LAK on r2SCAN geometries gives a Ga atom (bonded to 5 O; 2.74 Å from the defect) at interstitial H (charge +1; as a hydroxyl; nearest metals In at 2.3 Å, Zn at 2.4 Å, Zn at 2.4 Å, Ga at 2.7 Å and In at 2.8 Å) in a-InGaZnO₄ cooled at a rate of 3 × 10¹² K/s (remark: such values missed their lab check; a learned potential made the glass; includes a lasting rearrangement of the glass) a ⁷¹Ga NMR quadrupolar coupling parameter C_Q of -7.2 MHz.